DFT results

PSe3Sn (#14), -1% uniaxial strain along [100] | DFT-PBE | theoretical smallest valence-to-conduction band gap at the same k-point: 1.395 eV; vs experimental value: unstrained PSe3Sn (P21/c): band gap 1.73 eV (single crystal)
GaIn2P3 (#8), -0.5% biaxial strain in the (001) plane | DFT-PBEsol | theoretical smallest valence-to-conduction band gap at the same k-point: 0.842 eV
Pb3S2Se (#139), +1% uniaxial strain along [001] | GLLB-SC | theoretical smallest valence-to-conduction band gap at the same k-point: 1.058 eV
SnO2 (tin(IV) oxide) (#137) | WC | theoretical smallest valence-to-conduction band gap at the same k-point: 0.995 eV; vs experimental value: SnO2 (P42/mnm): band gap 3.6 eV (bulk)